Calculated properties

Compound & System & Theory & Remark & Result \\
\hline
hydroxylated monoclinic HfO2(-111) with 2.3 terminal and 2.3 bridging OH/nm² & reaction (O)2Hf(NEtMe)2* + H2O → (O)2Hf(NEtMe)(OH)* + HNEtMe (co-reactant's ligand exchange; following O-H* + Hf(NEtMe)4 → O-Hf(NEtMe)3* + HNEtMe and then O-H* + O-Hf(NEtMe)3* → (O)2Hf(NEtMe)2* + HNEtMe; the grafted Hf is bonded to three O of the surface), cell cross-section 1.31 nm² parallel to the surface & r2SCAN+rVV10 & - & d(Hf-O) of the new bond, product 2.22 Å; d(H-O) of the new bond, product 0.96 Å \\
amorphous SiO2 with a methylated surface, used as a model of SiOCH, having 2.8 Si-CH3 and 1.4 OH per square nanometer & reaction O-H* + HfI4 → O-HfI3* + HI, cell footprint 1.45 nm² & r2SCAN+rVV10 & one patch of a glass that a learned potential made; the slab may have a lower form & d(Hf–O) of the new bond in the product 1.90 Å \\
bare a-Al2O3 & reaction Hf(NEtMe)4 → Hf(NEtMe)3* + NEtMe* (Hf(NEtMe)4 = tetrakis(ethylmethylamido)hafnium), cell footprint 1.11 nm² & r2SCAN+rVV10 & one patch of a glass that a learned potential made & d(Hf–O) of the new bond in the product 2.17 Å; d(N–Al) of the new bond in the product 1.95 Å \\